Relaxed structures from a DFT study of these cases:
- a 2-atom Fe cluster on monolayer h-BN
- a single Fe adatom on monolayer h-BN
- a 3-atom Fe cluster on monolayer h-BN
- a 4-atom Fe cluster on monolayer h-BN
- a 5-atom Fe cluster on monolayer h-BN
- a 6-atom Fe cluster on monolayer h-BN

They can include metastable forms and reference structures, such as a clean host or a free molecule. Learned potentials proposed many of the starting structures, and made any amorphous part.

A slab (B25Fe4N25, net moment 14 μB), relaxed in rev-vdW-DF2:
54
Lattice="12.5465 0 0 6.2732 10.8656 0 0 0 18.5725" pbc="T T F"
B 2.51 -0.001 2.038
B 7.527 -0.001 2.037
N 1.255 0.724 2.013
N 3.764 0.724 2.049
N 6.273 0.724 2.049
N 8.782 0.724 2.013
N 11.292 0.715 1.957
B 1.263 2.168 2.005
B 3.765 2.172 2.036
B 6.272 2.172 2.036
B 8.774 2.168 2.005
B 11.292 2.155 1.962
N 2.51 2.898 2.011
N 5.019 2.897 2.034
N 7.527 2.898 2.012
N 10.038 2.898 1.96
N 12.546 2.898 1.961
B 2.514 4.347 1.992
B 5.019 4.346 2.021
B 7.523 4.347 1.994
B 10.021 4.355 1.961
B 12.563 4.356 1.96
N 3.766 5.071 2.009
N 6.272 5.071 2.01
N 8.774 5.075 1.954
N 11.292 5.07 1.961
N 13.81 5.076 1.951
B 3.765 6.52 2.011
B 6.273 6.52 2.012
B 8.779 6.523 1.995
B 11.292 6.529 2.005
B 13.805 6.523 1.992
N 5.019 7.244 2.014
N 7.527 7.245 2.012
N 10.037 7.244 2.012
N 12.547 7.244 2.011
N 15.057 7.245 2.01
B 5.019 8.692 2.013
B 7.528 8.693 2.023
B 10.037 8.694 2.037
B 12.547 8.694 2.036
B 15.056 8.693 2.022
N 6.274 9.415 2.013
N 8.783 9.417 2.035
N 11.292 9.417 2.049
N 13.801 9.417 2.034
N 16.31 9.415 2.012
B 6.275 10.861 1.997
B 16.309 10.861 1.996
B 5.019 0 2.054
Fe 11.302 3.639 3.928
Fe 10.115 2.969 5.745
Fe 12.507 2.969 5.735
Fe 11.311 5.04 5.72

A slab (B25Fe5N25, net moment 16 μB), relaxed in r2SCAN+rVV10:
55
Lattice="12.4975 0 0 6.2488 10.8232 0 0 0 18.5" pbc="T T F"
B 9.998 0.001 1.949
B 12.494 0 1.942
N 11.247 0.722 1.931
B 8.749 2.164 1.95
B 11.245 2.163 1.937
N 9.998 2.885 1.932
N 12.495 2.885 1.948
B 9.996 4.326 1.943
N 8.748 5.05 1.938
B 8.747 6.493 1.942
N 7.498 7.215 1.934
B 7.496 8.658 1.94
N 6.248 9.381 1.937
B 7.505 0.004 2.038
N 1.245 0.724 1.964
N 8.751 0.723 1.958
B 3.745 2.183 2.023
B 6.257 2.164 2.022
B 13.742 2.165 1.964
N 2.495 2.89 1.976
N 5.001 2.888 2.024
N 7.501 2.888 1.964
B 2.502 4.331 1.975
B 5.003 4.332 1.989
B 7.5 4.33 1.953
B 12.495 4.325 1.966
N 11.247 5.045 1.967
N 13.748 5.045 1.977
N 3.751 5.051 1.984
N 6.25 5.052 1.962
B 3.754 6.495 1.99
B 6.25 6.495 1.952
B 11.239 6.482 2.038
B 13.76 6.481 2.025
N 5 7.216 1.963
N 9.997 7.211 1.97
N 15 7.216 2.026
B 5 8.659 1.952
B 15.001 8.666 2.023
N 8.743 9.381 1.967
N 16.25 9.381 1.963
B 8.733 10.821 2.036
N 3.732 0.739 2.124
N 6.258 0.729 2.082
N 12.504 7.192 2.127
B 9.983 8.65 2.063
N 13.759 9.385 2.083
N 11.239 9.375 2.167
B 5.002 0.013 2.257
B 12.51 8.655 2.264
Fe 11.526 9.544 4.292
Fe 4.034 0.705 4.386
Fe 12.64 7.49 4.391
Fe 10.686 7.692 5.485
Fe 9.51 9.735 5.495

A slab (B25Fe5N25, net moment 16 μB), relaxed in r2SCAN+rVV10:
55
Lattice="12.4975 0 0 6.2488 10.8232 0 0 0 18.5" pbc="T T F"
B 0.001 -0.001 1.959
B 4.999 -0.001 1.961
B 7.497 0.004 1.983
B 9.998 0.005 1.967
N 1.25 0.72 1.961
N 3.749 0.72 1.957
N 6.248 0.723 1.964
N 8.748 0.723 1.97
N 11.248 0.721 1.956
B 1.251 2.159 1.983
B 3.752 2.162 1.972
B 6.248 2.165 1.965
B 8.746 2.165 1.969
B 11.243 2.161 1.969
N 2.5 2.881 1.996
N 4.999 2.886 1.966
N 7.498 2.887 1.965
N 9.997 2.886 1.973
N 12.495 2.879 1.985
B 5.001 4.328 1.976
B 7.498 4.329 1.968
B 9.994 4.329 1.99
B 12.483 4.315 2.038
N 3.75 5.05 2.007
N 6.249 5.051 1.968
N 8.748 5.051 1.971
N 11.246 5.05 2.027
B 6.253 6.493 1.974
B 8.749 6.494 1.964
B 11.246 6.501 2.017
N 5.004 7.217 2.001
N 7.5 7.216 1.957
N 9.997 7.216 1.966
B 5.004 8.661 1.987
B 7.501 8.658 1.959
B 9.998 8.659 1.962
B 12.492 8.657 2.014
N 6.25 9.38 1.962
N 8.749 9.38 1.954
N 11.247 9.381 1.963
N 13.746 9.383 2.017
N 16.252 9.385 1.983
B 8.749 10.821 1.958
B 2.509 4.317 2.075
B 3.769 6.488 2.091
N 12.489 7.221 2.056
B 15.001 8.684 2.065
N 13.74 5.03 2.171
N 15.012 7.23 2.217
B 13.726 6.499 2.317
Fe 14.855 7.268 4.313
Fe 13.593 5.279 4.367
Fe 15.384 5.608 5.855
Fe 13.35 6.902 6.039
Fe 15.416 7.92 6.438

A slab (B25Fe5N25, net moment 16 μB), relaxed in r2SCAN+rVV10:
55
Lattice="12.4975 0 0 6.2488 10.8232 0 0 0 18.5" pbc="T T F"
B 2.503 0.002 2.011
B 4.999 -0.001 2.002
B 7.497 -0.001 1.995
B 9.995 0.001 1.991
N 1.252 0.724 2.002
N 3.749 0.722 2.003
N 6.248 0.721 1.999
N 8.748 0.722 1.986
N 11.244 0.726 1.969
B 3.749 2.165 2.002
B 6.248 2.164 1.998
B 8.748 2.165 1.983
B 11.247 2.169 1.972
B 13.748 2.169 1.995
N 2.5 2.887 1.995
N 4.999 2.886 1.999
N 7.498 2.886 1.988
N 9.997 2.887 1.975
N 12.498 2.887 1.986
B 2.499 4.33 1.997
B 4.998 4.329 1.996
B 7.498 4.329 1.984
B 9.999 4.33 1.979
B 12.498 4.33 1.992
N 8.749 5.05 1.975
N 3.749 5.051 1.994
N 6.249 5.051 1.987
N 11.248 5.051 1.986
N 13.747 5.051 1.996
B 6.248 6.49 1.992
B 8.752 6.491 1.973
B 11.249 6.494 1.992
B 13.747 6.494 2.001
B 16.244 6.492 2
N 4.998 7.214 2
N 7.5 7.21 1.97
N 9.999 7.215 1.987
N 12.498 7.215 1.996
N 14.997 7.215 2.002
B 10.002 8.657 1.995
B 12.498 8.658 1.997
B 14.993 8.657 1.999
N 8.752 9.38 2.002
N 11.249 9.38 1.995
N 13.747 9.38 1.993
N 16.245 9.38 1.999
B 12.495 0.026 2.064
B 7.52 8.644 2.065
B 17.477 8.647 2.069
N 6.25 9.381 2.171
Fe 6.332 9.429 4.275
Fe 11.592 0.182 5.686
Fe 7.22 7.799 5.69
Fe 5.184 8.76 6.165
Fe 7.347 10.027 6.243

A slab (B25Fe5N25, net moment 16 μB), relaxed in r2SCAN+rVV10:
55
Lattice="12.4975 0 0 6.2488 10.8232 0 0 0 18.5" pbc="T T F"
B 7.498 0 1.997
N 3.752 0.722 2.006
N 6.249 0.722 1.996
N 8.748 0.722 1.994
N 11.246 0.721 2.001
B 3.752 2.167 2.008
B 6.249 2.164 2.001
B 8.747 2.164 1.999
B 11.245 2.167 2.003
N 2.503 2.889 1.993
N 4.999 2.886 1.998
N 7.498 2.886 1.999
N 9.998 2.886 1.994
N 12.494 2.889 1.988
B 2.501 4.333 1.989
B 4.999 4.33 1.995
B 7.499 4.329 1.998
B 9.998 4.329 1.993
B 12.496 4.333 1.987
N 3.75 5.052 1.986
N 6.249 5.051 1.994
N 8.749 5.051 1.993
N 11.247 5.052 1.985
N 13.747 5.051 1.995
B 3.749 6.494 1.988
B 6.248 6.493 1.988
B 8.749 6.493 1.989
B 11.248 6.494 1.988
B 13.747 6.495 1.995
N 4.998 7.215 1.981
N 7.498 7.216 1.986
N 9.999 7.215 1.982
N 12.498 7.216 1.992
N 14.997 7.216 1.992
B 7.498 8.656 1.984
B 10.002 8.656 1.983
B 12.499 8.658 1.995
B 14.996 8.658 1.995
B 17.493 8.656 1.982
N 6.247 9.377 1.975
N 8.75 9.377 1.976
N 11.248 9.38 1.991
N 13.748 9.38 1.996
N 16.246 9.38 1.99
B 11.252 10.822 1.999
B 16.243 10.822 1.995
B 13.747 2.19 2.081
B 8.768 10.81 2.058
B 18.726 10.81 2.057
N 1.25 0.72 2.173
Fe 1.247 0.733 4.284
Fe 13.714 2.658 5.622
Fe 7.47 9.772 5.79
Fe 2.466 0.833 6.231
Fe 12.451 0.827 6.186

A slab (B25Fe5N25, net moment 16 μB), relaxed in r2SCAN+rVV10:
55
Lattice="12.4975 0 0 6.2488 10.8232 0 0 0 18.5" pbc="T T F"
B 5.002 0 1.934
N 6.249 0.722 1.923
B 6.245 2.165 1.934
N 5.001 2.887 1.931
B 4.999 4.33 1.928
N 3.754 5.053 1.931
N 6.247 5.052 1.929
B 3.751 6.493 1.929
B 6.247 6.493 1.937
N 4.999 7.213 1.93
N 7.497 7.215 1.945
N 15 7.217 1.931
B 10 8.66 1.947
B 12.499 8.661 1.934
B 14.995 8.655 1.934
N 11.249 9.381 1.928
N 13.748 9.381 1.923
B 13.744 10.821 1.93
N 3.755 0.722 1.963
N 8.745 0.72 1.961
B 3.753 2.17 1.976
B 8.732 2.161 2.007
N 2.515 2.893 2.043
N 7.492 2.888 1.963
B 2.508 4.334 2.004
B 7.492 4.334 1.971
N 8.735 5.059 2.02
N 13.761 5.061 2.044
B 8.743 6.497 1.974
B 11.247 6.512 1.98
B 13.754 6.495 1.977
N 9.995 7.22 1.962
N 12.5 7.22 1.963
B 5 8.65 1.973
B 7.498 8.652 1.975
N 6.249 9.364 2.021
N 8.751 9.375 1.963
N 16.245 9.374 1.964
B 8.763 10.813 1.982
B 16.234 10.81 2.009
N 1.266 0.705 2.074
N 11.238 0.697 2.133
N 9.972 2.89 2.129
N 12.502 2.889 2.117
N 11.242 5.073 2.072
B 1.271 2.163 2.198
B 9.981 4.346 2.158
B 12.507 4.348 2.2
B 6.255 10.8 2.157
B 11.239 2.16 2.289
Fe 12.547 2.916 4.201
Fe 1.155 0.863 4.372
Fe 11.368 0.851 4.409
Fe 10.175 2.932 4.407
Fe 11.322 4.903 4.358

A slab (B25Fe5N25, net moment 16 μB), relaxed in r2SCAN+rVV10:
55
Lattice="12.4975 0 0 6.2488 10.8232 0 0 0 18.5" pbc="T T F"
N 8.748 9.38 1.947
B 0.001 0 1.952
B 4.999 0 1.96
B 7.497 0.004 1.987
B 9.999 0.005 1.965
N 1.251 0.72 1.954
N 3.75 0.721 1.953
N 6.248 0.722 1.965
N 8.748 0.722 1.97
N 11.248 0.721 1.951
B 1.252 2.16 1.981
B 3.753 2.162 1.973
B 6.25 2.165 1.965
B 8.747 2.165 1.968
B 11.244 2.161 1.966
N 2.501 2.881 2
N 5 2.886 1.967
N 7.499 2.886 1.965
N 9.997 2.886 1.972
N 12.495 2.88 1.981
B 5.001 4.328 1.978
B 7.498 4.329 1.968
B 9.994 4.329 1.991
B 12.483 4.315 2.033
N 3.751 5.05 2.014
N 6.249 5.051 1.968
N 8.748 5.051 1.971
N 11.246 5.05 2.03
B 6.253 6.493 1.972
B 8.748 6.494 1.962
B 11.245 6.502 2.02
N 5.004 7.217 1.999
N 7.499 7.216 1.952
N 9.995 7.216 1.964
B 5.004 8.661 1.983
B 7.5 8.658 1.952
B 9.997 8.659 1.959
B 12.491 8.657 2.022
N 6.25 9.381 1.953
N 11.246 9.381 1.964
N 13.746 9.383 2.029
N 16.251 9.385 1.982
B 8.75 10.822 1.952
B 2.51 4.317 2.08
B 3.77 6.488 2.098
N 12.486 7.222 2.065
B 15.002 8.683 2.072
N 13.74 5.029 2.162
N 15.013 7.231 2.23
B 13.724 6.499 2.333
Fe 13.57 5.278 4.325
Fe 14.839 7.265 4.321
Fe 15.424 5.533 5.764
Fe 13.403 6.82 6.073
Fe 15.488 7.819 6.44

A slab (B25Fe5N25, net moment 14 μB), relaxed in PBEsol:
55
Lattice="12.5185 0 0 6.2592 10.8413 0 0 0 18.5311" pbc="T T F"
B 5.008 0 1.909
N 6.257 0.722 1.866
N 8.753 0.716 1.896
B 6.252 2.169 1.885
N 5.01 2.894 1.881
N 7.5 2.893 1.938
B 5.01 4.34 1.881
N 3.765 5.065 1.874
N 6.259 5.062 1.909
B 3.759 6.505 1.883
B 6.259 6.505 1.938
N 5.01 7.226 1.912
N 15.026 7.228 1.884
B 12.519 8.674 1.909
B 15.019 8.667 1.888
N 11.267 9.396 1.923
N 13.769 9.394 1.868
N 16.271 9.386 1.941
B 13.761 10.836 1.865
N 3.762 0.724 1.963
B 3.76 2.177 1.95
B 8.735 2.158 1.976
N 2.527 2.904 2.025
B 2.517 4.344 1.965
B 7.505 4.344 1.979
N 13.793 5.073 2.027
B 8.756 6.507 2.033
B 11.267 6.53 2.038
B 13.78 6.504 1.952
N 7.51 7.226 1.983
N 10.011 7.233 2.02
N 12.523 7.233 1.964
B 5.01 8.664 1.983
B 7.51 8.666 2.035
B 10.016 8.674 1.98
N 8.766 9.389 2.021
B 8.785 10.829 2.038
B 16.252 10.823 1.978
N 11.245 0.693 2.133
N 9.977 2.888 2.131
N 12.523 2.893 2.082
N 8.745 5.069 2.091
N 6.259 9.375 2.096
N 1.276 0.706 2.167
N 11.264 5.088 2.169
B 1.283 2.182 2.255
B 11.257 2.163 2.283
B 9.992 4.352 2.272
B 12.546 4.355 2.253
B 6.262 10.814 2.275
Fe 12.494 2.871 4.04
Fe 11.342 0.833 4.228
Fe 1.061 0.909 4.237
Fe 10.124 2.911 4.228
Fe 11.323 4.789 4.237

A slab (B25Fe5N25, net moment 16 μB), relaxed in rev-vdW-DF2:
55
Lattice="12.5465 0 0 6.2732 10.8656 0 0 0 18.5725" pbc="T T F"
N 6.273 0.724 1.947
B 6.27 2.172 1.95
N 5.021 2.899 1.942
B 5.019 4.348 1.933
N 3.769 5.074 1.932
N 6.273 5.072 1.931
B 3.765 6.52 1.931
B 6.273 6.519 1.935
N 5.019 7.243 1.929
N 7.528 7.243 1.944
N 15.058 7.245 1.94
B 15.054 8.69 1.947
N 13.801 9.416 1.945
B 5.021 0 1.958
N 3.768 0.724 1.983
N 8.778 0.721 1.982
B 3.769 2.177 1.985
B 8.765 2.167 2.027
N 2.525 2.904 2.037
N 7.522 2.899 1.973
B 7.522 4.349 1.973
B 2.518 4.351 1.999
N 8.773 5.077 2.012
N 13.814 5.08 2.037
B 8.779 6.522 1.976
B 11.29 6.536 2.006
B 13.807 6.521 1.985
N 10.035 7.248 1.975
N 12.548 7.247 1.983
B 5.018 8.686 1.968
B 7.528 8.688 1.973
B 10.039 8.694 1.964
B 12.547 8.694 1.958
N 6.274 9.405 2.006
N 8.785 9.413 1.973
N 11.293 9.417 1.956
N 16.308 9.412 1.969
B 8.796 10.856 2.004
B 13.797 10.863 1.953
B 16.298 10.854 2.023
N 1.266 0.709 2.096
N 11.283 0.703 2.142
N 10.013 2.9 2.146
N 12.553 2.9 2.113
B 10.02 4.359 2.143
N 11.285 5.089 2.1
B 6.276 10.844 2.135
B 1.276 2.174 2.186
B 12.558 4.363 2.188
B 11.286 2.17 2.297
Fe 12.628 2.946 4.194
Fe 1.119 0.886 4.447
Fe 11.367 4.876 4.441
Fe 11.425 0.879 4.47
Fe 10.235 2.936 4.463

A slab (B25Fe5N25, net moment 16 μB), relaxed in PBEsol:
55
Lattice="12.5185 0 0 6.2592 10.8413 0 0 0 18.5311" pbc="T T F"
B 5.008 0 1.944
N 3.756 0.722 1.938
N 7.512 7.228 1.944
B 7.513 8.673 1.944
B 10.014 8.674 1.946
N 8.763 9.396 1.932
B 8.764 10.84 1.94
B 0.001 -0.001 1.953
B 7.509 0.003 1.983
B 10.015 0.005 1.975
N 1.252 0.721 1.951
N 6.259 0.724 1.951
N 8.763 0.724 1.97
N 11.267 0.723 1.954
B 1.253 2.163 1.989
B 3.759 2.165 1.966
B 6.26 2.168 1.95
B 8.761 2.169 1.96
B 11.262 2.165 1.97
N 2.505 2.885 2.009
N 5.008 2.89 1.957
N 7.511 2.891 1.95
N 10.014 2.891 1.969
N 12.516 2.884 1.998
B 5.01 4.335 1.979
B 7.511 4.337 1.954
B 10.011 4.336 1.986
N 3.759 5.056 2.036
N 6.26 5.059 1.963
N 8.762 5.059 1.958
N 11.264 5.059 2.039
B 6.264 6.504 1.974
B 8.763 6.505 1.95
B 11.264 6.513 2.027
N 5.013 7.229 2.021
N 10.013 7.228 1.955
B 5.012 8.675 2
B 12.511 8.673 2.025
N 6.261 9.396 1.955
N 11.265 9.397 1.951
N 13.768 9.4 2.036
N 16.279 9.402 2.01
B 2.517 4.322 2.111
B 12.502 4.322 2.068
B 3.777 6.498 2.13
N 12.506 7.236 2.085
B 15.025 8.7 2.102
N 13.764 5.037 2.207
N 15.037 7.242 2.237
B 13.746 6.515 2.366
Fe 13.641 5.292 4.306
Fe 14.925 7.243 4.278
Fe 15.508 5.483 5.697
Fe 13.525 6.737 6.093
Fe 15.547 7.739 6.378

A slab (B25Fe5N25, net moment 16 μB), relaxed in rev-vdW-DF2:
55
Lattice="12.5465 0 0 6.2732 10.8656 0 0 0 18.5725" pbc="T T F"
B 0 -0.001 1.966
B 5.019 0 1.965
B 7.526 0.004 1.992
B 10.037 0.005 1.979
N 1.254 0.723 1.966
N 3.764 0.723 1.959
N 6.273 0.726 1.97
N 8.782 0.726 1.981
N 11.292 0.725 1.964
B 1.256 2.168 1.991
B 3.767 2.169 1.977
B 6.272 2.174 1.97
B 8.78 2.175 1.977
B 11.288 2.17 1.978
N 2.51 2.893 2.002
N 5.018 2.897 1.971
N 7.527 2.898 1.972
N 10.036 2.897 1.982
N 12.545 2.891 1.994
B 5.021 4.345 1.982
B 7.527 4.346 1.974
B 10.033 4.346 1.997
N 3.766 5.069 2.02
N 6.273 5.071 1.975
N 8.782 5.071 1.977
N 11.29 5.07 2.034
B 6.279 6.519 1.981
B 8.784 6.519 1.97
B 11.29 6.526 2.027
N 5.024 7.245 2.009
N 7.53 7.244 1.963
N 10.036 7.245 1.973
B 5.023 8.695 1.996
B 7.529 8.692 1.963
B 10.037 8.693 1.967
B 12.541 8.693 2.025
N 6.274 9.417 1.967
N 8.782 9.417 1.957
N 11.291 9.418 1.97
N 13.8 9.421 2.029
N 16.315 9.422 2
B 8.783 10.864 1.961
B 2.521 4.333 2.087
B 12.532 4.332 2.053
B 3.785 6.513 2.103
N 12.537 7.25 2.073
B 15.059 8.717 2.082
N 13.796 5.051 2.182
N 15.069 7.256 2.215
B 13.78 6.526 2.321
Fe 14.96 7.275 4.299
Fe 13.657 5.303 4.35
Fe 15.534 5.526 5.742
Fe 13.528 6.81 6.116
Fe 15.585 7.825 6.407

A slab (B25Fe6N25, net moment 20 μB), relaxed in r2SCAN+rVV10:
56
Lattice="12.4975 0 0 6.2488 10.8232 0 0 0 18.5" pbc="T T F"
B 0 0 2.003
B 10.001 0 1.996
N 1.249 0.722 1.996
N 3.747 0.721 1.969
N 8.751 0.722 1.983
N 11.249 0.722 2
B 1.25 2.164 2.001
B 3.747 2.166 1.984
B 6.25 2.184 2.006
B 8.751 2.165 1.996
B 11.248 2.165 2.005
N 2.5 2.886 1.995
N 4.998 2.889 1.969
N 7.5 2.889 1.981
N 9.998 2.886 2.001
N 12.498 2.886 2.008
B 2.499 4.33 2.001
B 4.998 4.334 1.988
B 7.5 4.334 1.992
B 9.999 4.329 2.006
B 12.498 4.329 2.01
N 3.749 5.051 1.996
N 6.249 5.052 1.994
N 8.749 5.051 2
N 11.248 5.051 2.009
N 13.748 5.051 2.008
B 3.749 6.494 2.003
B 6.248 6.495 2.004
B 8.748 6.494 2.003
B 11.248 6.493 2.005
B 13.748 6.493 2.005
N 4.999 7.215 2.006
N 7.498 7.215 2.005
N 9.998 7.215 1.999
N 12.498 7.215 2
N 14.997 7.215 2
B 4.999 8.658 2.008
B 7.497 8.658 2.004
B 9.995 8.655 1.991
B 12.499 8.656 1.994
B 14.999 8.657 1.995
N 6.249 9.38 2.006
N 8.747 9.379 1.993
N 11.246 9.377 1.979
N 13.748 9.377 1.981
N 16.247 9.38 2.004
B 8.744 10.821 1.987
B 11.231 10.813 2.005
B 13.763 10.814 2.039
N 6.246 0.723 2.09
Fe 6.121 0.793 4.317
Fe 14.106 10.605 5.908
Fe 7.026 1.891 6.126
Fe 11.862 10.265 6.109
Fe 4.776 1.555 6.319
Fe 6.481 0.561 7.936

A slab (B25Fe6N25, net moment 18 μB), relaxed in r2SCAN+rVV10:
56
Lattice="12.4975 0 0 6.2488 10.8232 0 0 0 18.5" pbc="T T F"
B 0.004 0.003 1.947
N 1.248 0.723 1.921
B 11.252 2.169 1.905
B 13.746 2.165 1.9
N 2.497 2.886 1.91
N 7.5 2.892 1.943
N 10.003 2.891 1.896
N 12.499 2.886 1.872
B 2.498 4.325 1.919
B 4.999 4.331 1.94
B 7.5 4.334 1.911
B 10 4.333 1.879
B 12.496 4.327 1.879
N 3.75 5.046 1.948
N 11.248 5.048 1.875
N 13.747 5.042 1.908
N 6.249 5.051 1.923
N 8.748 5.051 1.888
B 6.251 6.492 1.944
B 8.748 6.492 1.916
B 11.252 6.489 1.943
N 7.498 7.215 1.929
B 7.499 8.656 1.949
B 2.494 0.004 1.98
N 3.732 0.729 2.047
N 11.257 0.727 1.959
B 3.741 2.165 1.975
B 6.246 2.184 2.002
B 8.756 2.178 1.966
N 4.994 2.891 1.969
B 3.754 6.482 2.026
B 13.736 6.479 2.011
N 5.002 7.212 2
N 9.995 7.21 1.951
N 12.496 7.196 2.024
B 9.982 8.65 1.999
B 5.015 8.652 2.032
N 6.253 9.38 1.969
N 8.742 9.381 1.971
B 10.015 0.015 2.1
N 6.235 0.748 2.142
N 8.767 0.745 2.094
N 14.999 7.184 2.14
N 11.223 9.37 2.132
N 13.75 9.383 2.149
B 4.975 0.007 2.229
N 16.275 9.386 2.17
B 7.507 0.017 2.304
B 12.492 8.636 2.269
B 15.004 8.645 2.346
Fe 13.709 9.372 4.188
Fe 6.194 0.616 4.33
Fe 11.451 9.409 4.328
Fe 16.133 9.36 4.438
Fe 8.601 0.528 4.542
Fe 14.886 7.468 4.506

A slab (B25Fe6N25, net moment 18 μB), relaxed in r2SCAN+rVV10:
56
Lattice="12.4975 0 0 6.2488 10.8232 0 0 0 18.5" pbc="T T F"
B 2.5 -0.001 1.942
B 7.497 0 1.915
B 9.996 0.004 1.945
N 3.749 0.718 1.935
N 6.249 0.718 1.915
N 8.748 0.722 1.926
N 11.248 0.722 1.946
B 8.751 2.162 1.945
B 11.249 2.165 1.947
N 9.999 2.886 1.943
N 11.249 5.051 1.948
B 11.247 6.495 1.938
N 10 7.217 1.943
N 12.494 7.216 1.932
B 10 8.659 1.935
B 12.496 8.659 1.919
N 8.751 9.382 1.945
N 11.248 9.379 1.911
N 13.744 9.382 1.915
B 11.248 10.821 1.92
B 0.002 0.004 1.961
N 1.25 0.722 1.952
B 1.249 2.162 1.974
B 3.752 2.156 1.997
B 6.245 2.157 1.973
N 2.498 2.883 2.017
N 4.998 2.868 2.037
N 7.5 2.881 1.975
N 12.498 2.886 1.962
B 7.517 4.319 2.017
B 10.003 4.328 1.957
B 12.495 4.328 1.971
N 8.755 5.051 1.99
N 13.742 5.052 2.013
B 8.752 6.501 2.005
B 13.742 6.501 1.993
N 14.982 7.224 2.033
B 7.507 8.659 2.007
B 14.988 8.66 1.972
B 17.496 8.68 2.021
N 6.252 9.385 1.995
N 16.243 9.384 1.975
B 14.978 4.319 2.072
N 7.513 7.224 2.078
N 3.733 5.042 2.227
N 6.267 5.039 2.16
N 4.998 7.237 2.165
B 5.004 4.298 2.28
B 6.27 6.505 2.29
B 16.221 6.513 2.27
Fe 6.221 4.968 4.278
Fe 3.892 5.132 4.334
Fe 4.939 7.218 4.29
Fe 5.99 6.324 6.133
Fe 4.936 4.244 6.183
Fe 16.155 6.477 6.19

A slab (B25Fe6N25, net moment 18 μB), relaxed in PBEsol:
56
Lattice="12.5185 0 0 6.2592 10.8413 0 0 0 18.5311" pbc="T T F"
N 1.25 0.725 1.924
B 11.273 2.173 1.919
B 13.769 2.169 1.903
N 2.501 2.891 1.911
N 7.513 2.9 1.942
N 10.02 2.897 1.907
N 12.52 2.891 1.877
B 2.502 4.333 1.922
B 5.008 4.338 1.934
B 7.513 4.343 1.902
B 10.017 4.34 1.878
B 12.517 4.333 1.882
N 13.769 5.049 1.916
N 3.757 5.053 1.95
N 6.259 5.059 1.911
N 8.763 5.06 1.879
N 11.267 5.056 1.876
B 6.263 6.502 1.931
B 8.763 6.503 1.908
B 11.27 6.498 1.948
N 7.511 7.227 1.918
B 7.512 8.671 1.947
B 0.006 0.003 1.955
B 2.497 0.004 1.985
N 11.281 0.731 1.982
B 3.746 2.17 1.976
B 6.256 2.191 2.004
B 8.77 2.187 1.98
N 5.001 2.896 1.965
B 3.764 6.49 2.032
B 13.756 6.486 2.029
N 5.012 7.222 1.989
N 10.011 7.222 1.952
N 12.514 7.204 2.039
B 5.026 8.665 2.029
B 9.996 8.662 2.017
N 6.266 9.396 1.97
N 8.756 9.397 1.976
B 10.039 0.016 2.139
N 3.736 0.732 2.055
N 8.783 0.749 2.12
N 6.242 0.752 2.138
N 13.771 9.397 2.102
B 4.98 0.01 2.245
N 15.025 7.193 2.155
N 11.239 9.387 2.158
N 16.305 9.399 2.152
B 7.514 0.012 2.311
B 12.516 8.648 2.288
B 15.025 8.663 2.34
Fe 13.736 9.362 4.083
Fe 6.239 0.624 4.269
Fe 16.191 9.397 4.336
Fe 11.508 9.479 4.26
Fe 8.625 0.487 4.367
Fe 14.955 7.532 4.388

A slab (B25Fe6N25, net moment 18 μB), relaxed in rev-vdW-DF2:
56
Lattice="12.5465 0 0 6.2732 10.8656 0 0 0 18.5725" pbc="T T F"
N 1.253 0.726 1.924
B 11.296 2.177 1.925
B 13.799 2.174 1.906
N 2.507 2.897 1.909
N 10.042 2.902 1.923
N 12.547 2.897 1.888
B 2.508 4.344 1.92
B 5.018 4.348 1.935
B 10.039 4.35 1.904
B 12.546 4.344 1.898
B 7.529 4.351 1.924
N 3.765 5.066 1.939
N 6.274 5.071 1.925
N 8.783 5.071 1.909
N 11.292 5.068 1.901
N 13.801 5.063 1.918
B 6.276 6.518 1.943
B 8.782 6.518 1.934
N 7.528 7.243 1.937
B 0.004 0.002 1.954
B 2.503 0.003 1.974
N 3.749 0.732 2.025
N 11.301 0.73 1.973
B 3.756 2.175 1.963
B 6.27 2.193 2.012
B 8.789 2.188 1.993
N 5.014 2.902 1.961
N 7.529 2.904 1.961
B 3.769 6.508 2.016
B 11.296 6.514 1.969
B 13.792 6.505 2.024
N 5.022 7.239 1.989
N 10.034 7.239 1.974
N 12.544 7.224 2.048
B 5.035 8.685 2.033
B 7.529 8.69 1.955
B 10.02 8.684 2.022
N 6.278 9.417 1.972
N 8.777 9.418 1.975
B 10.056 0.013 2.122
N 8.8 0.747 2.127
N 15.059 7.215 2.131
N 13.803 9.416 2.147
B 4.993 0.009 2.199
N 6.258 0.75 2.155
N 11.267 9.411 2.159
N 16.338 9.42 2.169
B 7.533 0.012 2.319
B 12.541 8.669 2.282
B 15.062 8.677 2.328
Fe 13.77 9.381 4.167
Fe 6.231 0.627 4.363
Fe 16.244 9.435 4.444
Fe 11.526 9.488 4.356
Fe 8.628 0.496 4.487
Fe 15.009 7.567 4.569
